Simulation summary

| Compound | Case | Functional | Remark | C_Q (e²qQ/h) of ¹¹⁵In [MHz] | Asymmetry parameter η of the electric field gradient tensor |
|---|---|---|---|---|---|
| amorphous In-Ga-Zn oxide (In:Ga:Zn = 1:2:1) | In atom (bonded to 4 O; to 5 O without the defect; 2.23 Å from the defect) at an O vacancy (charge 0; the missing O was bonded to 2 In and 1 Ga; nearest metals Zn at 1.5 Å, Ga at 1.8 Å, In at 2.2 Å, In at 2.4 Å and In at 3.7 Å) | r2SCAN | such values missed their lab check, which had only other elements; a learned potential made the glass | -252 | 0.50 |